DFT results

At the PET-OMAD-S (machine-learned potential) level, Nb2AsP (space group Cm, monoclinic) (-2% uniaxial strain along [100]) shows an E_strain of 3.529 meV/atom and a uniaxial normal stress (compression negative) of -3.437 GPa.

At the PBE0@PBE level, alpha-quartz SiO2 (space group P3221) (+3% uniaxial strain along [0001], other dimensions held) shows a theoretical band gap Eg of 8.2 eV. In experiments on unstrained SiO2 (quartz, P3121), the band gap is 9.0 eV (approximate).

According to DFT-PBEsol, SnCSi (space group Cm, monoclinic) has a mean bond length between the C site and its 4 nearest neighbours of 1.946 angstrom.

According to SevenNet-l3i5 (machine-learned potential), NbMo7N8 (space group P3m1, trigonal) (-2% uniaxial strain along [0001]) has an E_strain of 5.270 meV/atom and a uniaxial normal stress (compression negative) of -7.799 GPa.

At the DFT-PBE level, Ba2SnZrO6 (space group P4/mmm, tetragonal) shows a conduction-band effective mass of 0.32 m_e.

At the DFT (LDA) level, InGaPSb (space group Pmm2) (-2.4% biaxial strain in the (001) plane) shows an atomic volume of 26 Å³ per atom.

According to DFT-PBE, a sheet of WSSe (+1.5% uniaxial strain along a shortest lattice vector) (remark: doubtful) has an EA of 3.5 eV.

At the DFT-PBE level, zincite (ZnO) (remark: doubtful) shows an average high-frequency dielectric constant of 4.973. Experiment gives it an electronic permittivity of 3.72.

At the DFT-PBEsol level, In2Ga3As5 (space group R3m, rhombohedral) (+1% biaxial strain in the (0001) plane) shows a strain component in the direction normal to (0001) of -0.525 %.

According to DFT-r2SCAN, AgCuSn (space group I4/mmm) (+1% uniaxial strain along [110]) has an atomic volume of 18 Å³ per atom.

According to revPBE+D3(BJ), Ga2TeSe (space group R3m, rhombohedral) has an atomic volume of 27 Å³ per atom.

At the DFT-PBE level, Pt2Au2CdGe (space group P-6m2, hexagonal) (at 4.5 GPa) shows an atomic volume of 17 Å³ per atom.

At the DFT-PBEsol level, MnFeCo3Ni3 (space group R-3m, rhombohedral) (+1.5% biaxial strain in the (0001) plane, other dimensions held) shows a net spin moment of 1.4 μ_B/atom.

At the DFT (LDA) level, FeCo2Ni (space group P3m1, trigonal) (on the lattice of IrCo2Ni) shows a mean density of states in a window of roughly ±0.2 eV centred on EF of 1.041 states/eV per atom, a mean Fermi speed of 2.703 10⁵ m/s, a spin polarization ratio near the Fermi energy of -65.35 % and a largest atomic spin magnetic moment of 2.536 μ_B.

At the DFT-PBEsol level, NaLaPb2O6 (space group P4/mmm, tetragonal) (remark: doubtful) shows a mean density of states in a window of roughly ±0.2 eV centred on EF of 0.053 states/eV per atom.

According to DFT (LDA), a sheet of NiO has an electron work function of 5.3 eV.

According to DFT-PBEsol, Ag3AsSe3 (space group R3c, rhombohedral) (+1% biaxial strain in the (0001) plane) has a theoretical lowest direct band-gap energy E_dir of 0.841 eV.

At the DFT-PBEsol level, In2GaAl2N5 (space group R3m, rhombohedral) shows an atomic volume of 13 Å³ per atom.

At the DFT-PBE level, SnSi7C8 (space group R3m, rhombohedral) (-1% biaxial strain in the (0001) plane) shows a strain component in the direction normal to (0001) of 0.218 %.

According to DFT-PBE, Li8VO6 (space group R-3, rhombohedral) (-2% biaxial strain in the (0001) plane) has a largest atomic spin magnetic moment of 0.962 μ_B, an E_strain of 5.344 meV/atom and a mean in-plane stress (negative in compression) of -4.881 GPa.

At the MS2 level, BaPbSn2O6 (space group P4/mmm, tetragonal) shows a conduction-band effective mass of 0.25 m_e.

According to DFT-r2SCAN, Au3Ge (space group Fm-3m) (at 5 GPa) has a lattice parameter along the a axis of 6.509 angstrom, a mass density of 15.98 g cm⁻³, a mean NN distance of 2.819 angstrom, a minimum first-shell distance around Ge of 2.819 angstrom, a maximum first-shell bond length around germanium of 2.819 angstrom and a relative volume change of -3.510 %.

At the MACE-MPA-0 (machine-learned potential) level, NbTeF2 (space group P4/mmm) (remark: without LO-TO splitting) shows a maximum zone-center phonon frequency (no LO-TO splitting) of 422 1/cm.

According to DFT-PBE, Ga4Sb3As (space group P3m1) has a formation energy of -0.2 eV atom⁻¹.